Simulation summary

## α-Al2O3 [R-3c], N on O's site next to interstitial Cu, charge +1, spin 1/2, about C1 symmetry, nucleus: O with 4 Al at 1.92 to 2.09 Å and 1 Cu at 2.04 Å, 2.04 Å from the atom with the most spin, mean of 2 alike
HSE06 hybrid DFT results
isotropic ¹⁷O hyperfine coupling a: -15.6 MHz
axial ¹⁷O hyperfine coupling b (A∥ = a + 2b): -6.15 MHz
quadrupole coupling eQVzz/h of ¹⁷O: 1.80 MHz
field-gradient asymmetry η: 0.40
net spin on the atom (in its Voronoi cell): 0.028 electrons
net s spin on the atom (in its PAW sphere): 0.002 electrons

## HfZrO4 [Pc], La on Hf's site next to Y on Hf's site, polar orthorhombic phase, Hf and Zr in alternate (001) planes, charge -1, spin 1/2, about C1 symmetry, nucleus: O with 2 Hf at 2.05 to 2.14 Å and 1 Zr at 2.16 Å, 4.58 Å from the atom with the most spin
r2SCAN on HSE06 geometries results
remark: this charge is never the stable one; in a test radical the isotropic part was over 25% off the all-electron value
isotropic ¹⁷O hyperfine coupling a: -5.93 MHz
axial ¹⁷O hyperfine coupling b (A∥ = a + 2b): -5.88 MHz

## hafnium dioxide [Pca21], hafnium-site titanium, charge -1, spin 1/2, about C1 symmetry, nucleus: O with 1 Ti at 2.03 Å and 2 Hf at 2.10 Å, 2.03 Å from the atom with the most spin
r2SCAN on HSE06 geometries results
remark: the electron may be partly the host's own; in a test radical the isotropic part was over 25% off the all-electron value
isotropic ¹⁷O hyperfine coupling a: 2.96 MHz
axial ¹⁷O hyperfine coupling b (A∥ = a + 2b): -1.59 MHz

## beta-gallia [C2/m], iron–lithium defect pair (Fe_Ga–Li_Ga), charge 0, spin 5/2, on the Ga site with 4 O at a mean 1.84 Å and the Ga site with 6 O at a mean 2.00 Å, about C1 symmetry, nucleus: O with 1 Fe at 1.73 Å, 1 Ga at 1.87 Å and 1 Li at 1.96 Å, 1.73 Å from the atom with the most spin
PBEsol on HSE06 geometries results
remark: not a gapped ground state in this method
isotropic ¹⁷O hyperfine coupling a: -3.90 MHz
axial ¹⁷O hyperfine coupling b (A∥ = a + 2b): 5.59 MHz
quadrupole coupling eQVzz/h of ¹⁷O: -5.00 MHz
net spin on the atom (in its Voronoi cell): 0.260 electrons

## monoclinic ZrO2 [P21/c], Ta on Zr's site next to interstitial H, charge -1, spin 1/2, about C1 symmetry, nucleus: O with 2 Zr at 2.03 to 2.16 Å and 1 Ta at 2.07 Å, 2.07 Å from the atom with the most spin
DD-PBE0 on HSE06 geometries results
isotropic ¹⁷O hyperfine coupling a: 5.65 MHz
axial ¹⁷O hyperfine coupling b (A∥ = a + 2b): -2.30 MHz
quadrupole coupling eQVzz/h of ¹⁷O: -1.19 MHz
net spin on the atom (in its Voronoi cell): 0.036 electrons

## cubic yttrium(III) oxide, yttrium-site tin, charge 0, spin 1/2, on the Y site with 6 O at a mean 2.28 Å, about S6 symmetry, nucleus: O with 3 Y at 2.26 to 2.33 Å and 1 Sn at 2.27 Å, 2.27 Å from the atom with the most spin, mean of 6 alike
DD-PBE0 on HSE06 geometries results
remark: this charge is never the stable one
isotropic ¹⁷O hyperfine coupling a: -75.2 MHz
axial ¹⁷O hyperfine coupling b (A∥ = a + 2b): -11.4 MHz
quadrupole coupling eQVzz/h of ¹⁷O: -3.09 MHz
net spin on the atom (in its Voronoi cell): 0.085 electrons

## hafnium orthosilicate [I41/amd], titanium–vacancy defect pair (Ti_Hf–V_O), charge -1, spin 1/2, about Cs symmetry, nucleus: O with 1 Si at 1.61 Å, 1 Ti at 2.13 Å and 1 Hf at 2.20 Å, 2.13 Å from the atom with the most spin, mean of 2 alike
r2SCAN on HSE06 geometries results
remark: in a test radical the isotropic part was over 25% off the all-electron value
isotropic ¹⁷O hyperfine coupling a: 2.17 MHz
axial ¹⁷O hyperfine coupling b (A∥ = a + 2b): -1.89 MHz

## alpha-quartz silicon dioxide, gallium–copper defect pair (Ga_Si–Cu_i), charge +1, spin 1/2, about C1 symmetry, nucleus: O with 1 Si at 1.64 Å, 1 Ga at 1.90 Å and 1 Cu at 1.97 Å, 1.97 Å from the atom with the most spin
r2SCAN on HSE06 geometries results
remark: in a test radical the isotropic part was over 25% off the all-electron value
isotropic ¹⁷O hyperfine coupling a: -52.5 MHz
axial ¹⁷O hyperfine coupling b (A∥ = a + 2b): -17.2 MHz

## rutile germanium oxide [P42/mnm], aluminum–gallium defect pair (Al_Ge–Ga_Ge), charge 0, spin 1, about Cs symmetry, nucleus: O with 3 Ge at 1.89 to 1.90 Å, 4.91 Å from the atom with the most spin, mean of 2 alike
PBEsol on HSE06 geometries results
remark: not a gapped ground state in this method
isotropic ¹⁷O hyperfine coupling a: -1.10 MHz
axial ¹⁷O hyperfine coupling b (A∥ = a + 2b): -3.23 MHz
quadrupole coupling eQVzz/h of ¹⁷O: 7.06 MHz
net spin on the atom (in its Voronoi cell): 0.041 electrons

## sinoite (disilicon dinitride oxide), silicon-site nickel, charge -1, spin 3/2, about C1 symmetry, nucleus: O with 2 Si at 1.62 to 1.63 Å, 4.33 Å from the atom with the most spin
HSE06 hybrid DFT results
isotropic ¹⁷O hyperfine coupling a: -0.81 MHz
axial ¹⁷O hyperfine coupling b (A∥ = a + 2b): -0.44 MHz
quadrupole coupling eQVzz/h of ¹⁷O: -5.18 MHz
field-gradient asymmetry η: 0.07
net spin on the atom (in its Voronoi cell): 0.007 electrons
net p spin on the atom (in its PAW sphere): 0.005 electrons

## zircon-type ZrSiO4, hydrogen–hydrogen defect pair (H_i–H_i), charge +1, spin 1/2, about C1 symmetry, nucleus: O with 1 Si at 1.61 Å and 2 Zr at 2.16 to 2.21 Å, 2.16 Å from the atom with the most spin
HSE06 hybrid DFT results
remark: this charge is never the stable one
isotropic ¹⁷O hyperfine coupling a: 2.11 MHz
axial ¹⁷O hyperfine coupling b (A∥ = a + 2b): -2.28 MHz
net spin on the atom (in its Voronoi cell): 0.039 electrons
net p spin on the atom (in its PAW sphere): 0.004 electrons

## MgO [Fm-3m], B on Mg's site next to B on Mg's site, charge +1, spin 1/2, about C2 symmetry, nucleus: O with 1 B at 1.49 Å and 5 Mg at 2.10 to 2.38 Å, 1.49 Å from the atom with the most spin, mean of 2 alike
r2SCAN on HSE06 geometries results
remark: this charge is never the stable one; in a test radical the isotropic part was over 25% off the all-electron value
isotropic ¹⁷O hyperfine coupling a: -27.4 MHz
axial ¹⁷O hyperfine coupling b (A∥ = a + 2b): -9.83 MHz

## rutile stannic oxide [P42/mnm], aluminum–fluorine defect pair (Al_Sn–F_O), charge +1, spin 1/2, about Cs symmetry, nucleus: O with 1 Al at 2.04 Å and 2 Sn at 2.24 Å, with the most spin
r2SCAN on HSE06 geometries results
remark: in a test radical the isotropic part was over 25% off the all-electron value
isotropic ¹⁷O hyperfine coupling a: -86.0 MHz
axial ¹⁷O hyperfine coupling b (A∥ = a + 2b): -105 MHz